According to r²SCAN, an isolated Ga atom dissolved in bond-switching-generated amorphous SiO2 of standard density (charge state +1, averaged over the lowest-energy site in each cell) (remark: this method missed its lab check; the glass is a bond-switching model) has a nearest-neighbour distance from Ga of 2.51 angstrom.

According to r²SCAN, an extra Ga atom in fluorosilicate glass (SiOF) with 7% F (charge state +2, averaged over the lowest-energy site in each cell) (remark: this method missed its lab check; the glass is a bond-switching model) has a nearest-neighbour distance from Ga of 2.03 angstrom.

According to r²SCAN, Ga_i in a-Si:H ([H] = 10 at.%) (charge state +1, averaged over the lowest-energy site in each cell) (remark: this method missed its lab check; a learned potential made the glass) has a nearest-neighbour distance from Ga of 2.44 angstrom.

According to PBEsol, Ir-site Ga impurity at the 60° dislocation (b = 1/2⟨110⟩) in Ir (Fm-3m) (b = 1/2⟨110⟩, line direction ⟨110⟩, slip plane (111), defect spacing of 8.1 Å along the line) has a distance between Ga and its closest neighboring atom at the core of 2.6 angstrom, a net charge of Ga at the dislocation core from Löwdin population analysis of -0.75 e, a distance from the dislocation core center to the most stable site of 4.2 angstrom and an excess Voronoi volume of the lowest-energy site, evaluated in the undecorated dislocation core of 8.2 %.